DFT (r2SCAN) gives BaAgF4 (space group Cmcm) an unscreened Drude plasma energy of 1.99 eV, a minimum unscreened plasma energy over polarizations of 0.07 eV, a ħω of the lowest plasmon of 1.90 eV, an onset of interband transitions of 0.61 eV, a spectral width of the transmission window above the plasmon of 7.27 eV and a −ε1/ε2 at 633 nm of 3.2. DFT (r2SCAN) gives Sc2Co2Si (space group C2/c) an occupation n_3d per Sc atom of 1.9, a normalized first moment of the occupied Sc 3d projected density of states about EF of -2.05 eV, an occupation n_3d per Co atom of 8.0, a normalized first moment of the occupied Co 3d projected density of states about EF of -1.94 eV, an occupation n_3p per Si atom of 3.3 and a normalized first moment of the occupied Si 3p projected density of states about EF of -3.50 eV. DFT (r2SCAN) gives Mn2GaSe4 (space group Fd-3m) a R at λ = 450 nm of 29 %, a R at λ = 550 nm of 24 %, a R at λ = 633 nm of 18 % and a R at λ = 650 nm of 17 %. DFT (r2SCAN) predicts that Ta2VPd9 (space group P4/mmm) has a shortest Ta–Pd distance of 2.69 Å, a nearest-neighbour spacing d(Pd–Pd) of 2.75 Å and a shortest V–Pd distance of 2.78 Å. DFT (r2SCAN) predicts that Mg5Cu6Al (space group Immm) has an Im ε_inter at ħω = 0.5 eV of 62, an Im ε_inter at ħω = 0.75 eV of 33, an Im ε_inter at ħω = 1 eV of 20, an Im ε_inter at ħω = 1.25 eV of 15, an Im ε_inter at ħω = 1.5 eV of 16 and an Im ε_inter at ħω = 2 eV of 29. r2SCAN+U gives BaZnCo2F8 (space group P-1) an electron effective mass of 0.98 m₀. DFT (r2SCAN) gives Sr3Pd8Au (space group R-3m) a Re(ε) at 633 nm of -3.6 and an Im(ε) at 633 nm of 20. DFT (r2SCAN) gives V3Sn (space group Pm-3n) a reflection dip wavelength λ_dip of 460 nm and a R at the reflectance dip of 52 %. DFT (r2SCAN) predicts that NbIr4Zn3 (space group P4/mmm) has an EFG Vzz (Nb) of -0.62 ×10²¹ V/m², a niobium electric field gradient (EFG) asymmetry parameter of 0.00, a Nb quadrupolar coupling constant CQ (absolute value) of 4.83 MHz and a highest NQR transition frequency for Nb of 0.806 MHz. DFT (r2SCAN) predicts that Mg14GaSi (space group P-6m2) has an Im ε_inter at ħω = 3 eV of 4.6 and an Im ε_inter at ħω = 5 eV of 0.83. DFT (r2SCAN) gives Eu6TeO12 (space group R-3) a magnetisation μ0M of 1.53 T. r2SCAN+rVV10 gives C13H15ClINO2 (space group P-1) an occupation n_2p per N atom of 3.1, a band center ε_2p − E_VBM of occupied N states of -6.77 eV, an occupation n_5p per I atom of 4.9, a band center ε_5p − E_VBM of occupied I states of -1.81 eV, an occupation n_3p per Cl atom of 5.7 and a band center ε_3p − E_VBM of occupied Cl states of -1.39 eV. GW (G0W0 from r2SCAN) predicts that thorium nitride iodide (space group P4/nmm) has a quasi-particle pole strength at the valence band top of 0.77 and a quasi-particle pole strength at the conduction band bottom of 0.79. DFT (r2SCAN) predicts that InPaV2O8 (space group I-4) has an EFG Vzz (In) of 3.84 ×10²¹ V/m², an indium electric field gradient (EFG) asymmetry parameter of 0.00, an In quadrupolar coupling constant CQ (absolute value) of 71.8 MHz and a highest NQR transition frequency for In of 12.0 MHz. r2SCAN+rVV10 gives boron monosulfide (space group P-3m1) a Bader partial charge averaged over B sites of 1.12 e and a Bader partial charge averaged over S sites of -1.12 e. hybrid DFT (HSE06) gives LaAmN2 (space group R-3m) a calculated Eg of 0.0 eV. DFT (r2SCAN) predicts that Pd6ZnAs2 (space group C2/m) has a Re(ε) at 633 nm of -8.3 and an Im(ε) at 633 nm of 16. DFT (r2SCAN) gives Pt2AgZn (space group P4/mmm) a calculated Eg of 0.0 eV. DFT (r2SCAN) gives Y5Rh2Cu (space group I4/mcm) a formation energy per atom of -0.5 eV atom⁻¹. r2SCAN+rVV10 predicts that SrCaPCl (space group P3m1) has a mean Sr Bader volume of 19.9 Å3, a mean Ca Bader volume of 16.3 Å3, a mean P Bader volume of 46.4 Å3 and a mean Cl Bader volume of 40.1 Å3. DFT (r2SCAN) predicts that IrPt2Ge4 (space group C2/m) has a Re(ε) at 633 nm of 3.4 and an Im(ε) at 633 nm of 21. DFT (r2SCAN) predicts that AgCrHfSe4 (space group Imma) has an elastic constant C44 of 26.7 GPa, an elastic constant C55 of 29.6 GPa and an elastic constant C66 of 14.1 GPa. DFT (r2SCAN) predicts that CuAg12In3 (space group P4/mmm) has an occupation n_3d per Cu atom of 9.8, a normalized first moment of the occupied Cu 3d projected density of states about EF of -2.33 eV, an occupation n_4d per Ag atom of 9.8, a normalized first moment of the occupied Ag 4d projected density of states about EF of -5.08 eV, an occupation n_5s per In atom of 1.4 and a normalized first moment of the occupied In 5s projected density of states about EF of -5.98 eV. DFT (r2SCAN) gives Sc2HfInC (space group P4/mmm) a formation energy per atom of -0.7 eV atom⁻¹.